DFT-r2SCAN predicts that Sr<sub>2</sub>Cu<sub>3</sub>Ga<sub>5</sub> (Ibam) has a L* value of 86, an a* coordinate in CIELAB color space of -4, a CIELAB b* of 12 and a metric chroma C*<sub>ab</sub> of 12.
DFT-r2SCAN predicts that NbRu<sub>2</sub>Pd (P4/mmm) has a L* value of 85, an a* coordinate in CIELAB color space of -1, a CIELAB b* of 0.00 and a metric chroma C*<sub>ab</sub> of 1.
DFT-r2SCAN gives Sr2Rh2Sn3 (C2/m) a L* value of 73, an a* coordinate in CIELAB color space of 1, a CIELAB b* of -1 and a metric chroma C*<sub>ab</sub> of 1.
DFT-r2SCAN gives Mn<sub>2</sub>MoAl (P4/mmm) a L* value of 75, an a* coordinate in CIELAB color space of 1, a CIELAB b* of -3 and a metric chroma C*<sub>ab</sub> of 3.
DFT-r2SCAN gives Zr3RuS6 (R-3) a L* value of 61, an a* coordinate in CIELAB color space of 1, a CIELAB b* of -1 and a metric chroma C*<sub>ab</sub> of 2.
DFT-r2SCAN predicts that Sr<sub>2</sub>Ag<sub>3</sub>Al<sub>4</sub>Sn (P-4m2) has a L* value of 80, an a* coordinate in CIELAB color space of 1, a CIELAB b* of 3 and a metric chroma C*<sub>ab</sub> of 3.
DFT-r2SCAN gives HoPtAl (Pnma) a L* value of 77, an a* coordinate in CIELAB color space of 5, a CIELAB b* of 2 and a metric chroma C*<sub>ab</sub> of 5.
DFT-r2SCAN predicts that ZrTi<sub>2</sub>Fe (P4/mmm) has a L* value of 80, an a* coordinate in CIELAB color space of 0.00, a CIELAB b* of 3 and a metric chroma C*<sub>ab</sub> of 3.
r²SCAN+rVV10 gives BaSnSb<sub>2</sub> (I4/mcm) a L* value of 73, an a* coordinate in CIELAB color space of 2, a CIELAB b* of -1 and a metric chroma C*<sub>ab</sub> of 2.
DFT-r2SCAN gives BaPdTlPb (Cmc2<sub>1</sub>) a L* value of 76, an a* coordinate in CIELAB color space of -2, a CIELAB b* of -1 and a metric chroma C*<sub>ab</sub> of 2.
DFT-r2SCAN gives Ir2Ta9S6 (P-62m) a L* value of 76, an a* coordinate in CIELAB color space of 2, a CIELAB b* of 3 and a metric chroma C*<sub>ab</sub> of 4.
r²SCAN+rVV10 predicts that Ba<sub>2</sub>RhPd<sub>3</sub>Bi<sub>4</sub> (P-4m2) has a L* value of 69, an a* coordinate in CIELAB color space of 9, a CIELAB b* of 4 and a metric chroma C*<sub>ab</sub> of 10.